Calculated properties

Na3DyEr2S6 (space group C2/m) by DFT-r2SCAN → conduction-band effective mass 0.54 m_0
spinel Lu2CdSe4 by r2SCAN+rVV10 → conduction-band effective mass 0.21 m_0
NaScB2O5 (space group P21/c) by DFT-r2SCAN → conduction-band effective mass 9.80 m_0
CoMnO4 (space group C2/c) by r2SCAN+U → conduction-band effective mass 3.20 m_0
α-trilithium hexafluoroaluminate by DFT-r2SCAN → conduction-band effective mass 0.70 m_0
Cs6CdBr8 (space group Fm-3m) by r2SCAN+rVV10 → conduction-band effective mass 0.54 m_0
Mn3Fe2Sn(PO4)6 (space group P1) by r2SCAN+U → conduction-band effective mass 5.60 m_0
CdZn4Se5 (space group I-4m2) by DFT-r2SCAN → conduction-band effective mass 0.13 m_0
NiBr2 (space group R-3m) by r2SCAN+U+rVV10 → conduction-band effective mass 3.00 m_0
AgCrP2Se6 (space group C2) by r2SCAN+rVV10 → conduction-band effective mass 2.30 m_0
Sr2Ti4O9F2 (space group C2/m) by DFT-r2SCAN → conduction-band effective mass 2.60 m_0
Ba5SnS6 (space group C2/m) by r2SCAN+rVV10 → conduction-band effective mass 0.47 m_0
RbThTe2Cl (space group P21/m) by r2SCAN+rVV10 → conduction-band effective mass 0.89 m_0
RbErMgCl6 (space group P-31c) by r2SCAN+rVV10 → conduction-band effective mass 3.20 m_0
Na2Cd3(P2O7)2 (space group P-1) by DFT-r2SCAN → conduction-band effective mass 0.48 m_0
Gd2CuO4 (space group Cmce) by DFT-r2SCAN → conduction-band effective mass 1.10 m_0